First-principles data

[r²SCAN] PbSb2O6-type CaSb2O6 in P-31m, (2-1-12) surface: surface energy = 1.16 J/m2
[r²SCAN] Ag2BeSnTe4 in I-42m, (211) surface: surface energy = 0.29 J/m2
[r2SCAN+rVV10] (100)-oriented orthorhombic cesium strontium chloride surface in Pnma, No. 62: surface energy = 0.35 J/m2
[r²SCAN] (111)-oriented Ta2OsB2 surface in P4/mnc, No. 128: surface energy = 3.14 J/m2
[r2SCAN+U+rVV10] (001)-oriented MgNi2O4 surface in I4_1/amd, No. 141 (remark: may be polar): surface energy = 1.38 J/m2
[r²SCAN] (100)-oriented Be2AsN3 surface in Cmc2_1, No. 36: surface energy = 1.57 J/m2
[r²SCAN] (310)-oriented Co5Ga surface in C2/m, No. 12: surface energy = 1.96 J/m2
[r²SCAN] (02-21)-oriented LiMgF3 surface in R3c, No. 161: surface energy = 0.94 J/m2
[r2SCAN+rVV10] (10-1)-oriented Pb2TeO5 surface in C2/c, No. 15: surface energy = 0.67 J/m2
[r²SCAN] (314)-oriented Ca4Hg3Sb surface in I4/mmm, No. 139: surface energy = 0.70 J/m2
[r²SCAN] (0001)-oriented InAlO2 surface in R-3m, No. 166: surface energy = 0.56 J/m2
[r2SCAN+rVV10] (01-12)-oriented BiZr2O2 surface in P-3m1, No. 164 (remark: perhaps lowered by a distortion): surface energy = 0.92 J/m2
[r2SCAN+rVV10] (10-17)-oriented Si2BAs surface in R3m, No. 160 (remark: may be polar): surface energy = 1.47 J/m2
[r²SCAN] (22-1)-oriented Ni6O7 surface in P-1, No. 2: surface energy = 1.05 J/m2
[r²SCAN] (12-33)-oriented Zr4Ti3 surface in P6_3/m, No. 176: surface energy = 1.94 J/m2
[r²SCAN] (010)-oriented BaNiO2 surface in Cmcm, No. 63, no spin: surface energy = 0.66 J/m2
[r²SCAN] (110)-oriented Mg2Rh3Al surface in Cmmm, No. 65: surface energy = 1.99 J/m2
[r2SCAN+rVV10] (121)-oriented BaGa2As2 surface in P2_1/c, No. 14: surface energy = 0.58 J/m2
[r²SCAN] (110)-oriented Ti3Cu2O surface in P4_132, No. 213: surface energy = 2.01 J/m2
[r²SCAN] (110)-oriented Mg6GaGe2 surface in Immm, No. 71: surface energy = 0.70 J/m2
[r²SCAN] (321)-oriented BaMg11 surface in I4_1/amd, No. 141: surface energy = 0.78 J/m2
[r²SCAN] (110)-oriented cubic Pt3Al surface: surface energy = 1.98 J/m2
[r²SCAN] (111)-oriented Co6Sn2B surface in Fm-3m, No. 225: surface energy = 1.40 J/m2
[r2SCAN+rVV10] (10-10)-oriented Ir3Se8 surface in R-3, No. 148: surface energy = 1.00 J/m2
[r²SCAN] (201)-oriented Sr7Au5 surface in C2/m, No. 12: surface energy = 0.54 J/m2
[r2SCAN+rVV10] (11-22)-oriented MgAu2Ga surface in P6_3/mmc, No. 194: surface energy = 1.26 J/m2
[r²SCAN] (311)-oriented TiMnFe4 surface in F-43m, No. 216: surface energy = 2.28 J/m2
[r²SCAN] NdNiGe2 in Cmcm, (001) surface, no spin: surface energy = 1.12 J/m2
[r2SCAN+rVV10] Na2PbO2 (sodium plumbite) in P-1, No. 2, (010) face: surface energy = 0.40 J/m2
[r²SCAN] Bi7Al8Mo(BO3)16 in C2, (110) surface: surface energy = 0.80 J/m2
[r2SCAN+rVV10] In6Te7 in P21/m, (10-2) surface: surface energy = 0.33 J/m2
[r²SCAN] (100)-oriented CdBeS2 surface in Pna2_1, No. 33: surface energy = 0.48 J/m2